{"compound": "the reaction SiH(CH3)3* → SiH(CH3)2* + CH3* on Mo(110) precovered with 4.5 N(CH3)2 per nm²", "system": "1.12 nm² cell", "method": "RPBE//rev-vdW-DF2", "remark": "the layer rearranges into a higher form than its reference, and a lower one may exist; the barrier may be too low, as DFT didn't follow the whole path", "ETS − E(gas-phase reactant) [eV]": 3.08}